Simulation summary

formula, space group, system, functional, result
tetragonal NiFe2O4, No. 91, -, r2SCAN+U, O₂ evolution overvoltage 0.87 V; free energy change from *OH to *O 2.10 eV; Gibbs free energy of OH adsorption 1.50 eV
orthorhombic Na2La2Ag(BO3)3, No. 38, -, r²SCAN, O₂ evolution overvoltage 0.58 V; free energy change from *OH to *O 1.17 eV; Gibbs free energy of OH adsorption 1.81 eV; absolute deviation of ΔG_O − ΔG_OH from 1.6 eV 0.43 eV
Ba3Ag2O5, Pbca, -, r²SCAN, O₂ evolution overvoltage 0.45 V; free energy change from *OH to *O 1.59 eV; Gibbs free energy of OH adsorption 0.57 eV; absolute deviation of ΔG_O − ΔG_OH from 1.6 eV 0.01 eV
MnVO3, P-1, -, r²SCAN, O₂ evolution overvoltage 0.64 V; free energy change from *OH to *O 1.52 eV; Gibbs free energy of OH adsorption 0.13 eV
triclinic CoVO3, No. 2, -, r2SCAN+U, O₂ evolution overvoltage 0.68 V; free energy change from *OH to *O 1.91 eV; Gibbs free energy of OH adsorption 0.41 eV; absolute deviation of ΔG_O − ΔG_OH from 1.6 eV 0.31 eV
NaCrV4O12, P-1, face: (1 0 -2), r2SCAN+U, O₂ evolution overvoltage 0.57 V; free energy change from *OH to *O 1.01 eV; Gibbs free energy of OH adsorption 1.36 eV
Sr2Fe2O5, Ima2, -, r²SCAN, O₂ evolution overvoltage 1.00 V; free energy change from *OH to *O 1.29 eV; Gibbs free energy of OH adsorption -0.53 eV; absolute deviation of ΔG_O − ΔG_OH from 1.6 eV 0.31 eV
orthorhombic Mn2(TeO3)3, No. 19, -, r²SCAN, O₂ evolution overvoltage 1.08 V; free energy change from *OH to *O 1.05 eV; Gibbs free energy of OH adsorption 0.91 eV; absolute deviation of ΔG_O − ΔG_OH from 1.6 eV 0.55 eV
Sr2CoWO6, P21/c, -, r2SCAN+U, O₂ evolution overvoltage 0.54 V; free energy change from *OH to *O 1.76 eV; Gibbs free energy of OH adsorption -0.11 eV; absolute deviation of ΔG_O − ΔG_OH from 1.6 eV 0.16 eV
monoclinic CuMnO2, -, -, r²SCAN, O₂ evolution overvoltage 0.66 V; free energy change from *OH to *O 1.89 eV; Gibbs free energy of OH adsorption 0.71 eV; absolute deviation of ΔG_O − ΔG_OH from 1.6 eV 0.29 eV
monoclinic Ni3Rh2O6, No. 12, -, r2SCAN+U, O₂ evolution overvoltage 0.49 V; free energy change from *OH to *O 1.25 eV; Gibbs free energy of OH adsorption 0.25 eV
tetragonal Ni4FeO5, No. 87, -, r²SCAN, O₂ evolution overvoltage 0.70 V; free energy change from *OH to *O 1.20 eV; Gibbs free energy of OH adsorption -0.11 eV